Simulation summary

crystal; space group; case; functional; remark; result
(111) surface of aluminum carrying 3.6 Br per nm² on the terrace; -; etch step *AlBr + *Br → AlBr2(g) (the Al is an adatom, and takes Br from the terrace), 1.10 nm² slab cell; RPBE//r²SCAN+rVV10; "not checked against measurements; another form of the site takes a further ligand with no barrier; the saddle may be that of another motion"; "activation energy from the initial state 0.05 eV; backward barrier from the adsorbed product state 0.36 eV"
adsorbate-free Si(100) with buckled Si-Si dimers in a p(2×2) arrangement; -; Cl atom (bonded to Si of the surface) of reacted SiH3Cl (split into SiH3 (on Si) and Cl (on Si)), 0.85 nm⁻² coverage; PBEsol ΔSCF on r²SCAN+rVV10 geometries; "its lab check passed, but had no case like this; other products may be lower"; BE(Cl 2p3/2) relative to E_vac of the surface prior to adsorption (single-line experimental calibration) 203.96 eV
Cu (copper); Fm-3m, cubic; Ag_Cu-H_i pair, 108-site supercell, pair separation 3.12 Å, 3 common host neighbors, H coordinated by 6 Cu; DFT (r2SCAN); not checked against measurements; Eb (positive if bound) 0.015 eV
a-InGaZnO4 model prepared by cooling at 3 K/ps; -; "O atom (bonded to 3 Ga and 1 Zn; 3.45 Å from the defect) at an O vacancy holding one H (charge -1; as H on metal; the missing O was bonded to 2 In and 1 Ga; nearest metals Ga at 1.7 Å, In at 1.8 Å, In at 2.2 Å, Ga at 3.3 Å and Zn at 3.5 Å)"; HSE06 on r²SCAN geometries; "such values missed their lab check; a learned potential made the glass; it may ionize in a larger cell; metals trap two of the electrons, and in HSE06 such forms are almost never as stable as charge +1"; ¹⁷O quadrupole coupling constant (C_Q) 2.24 MHz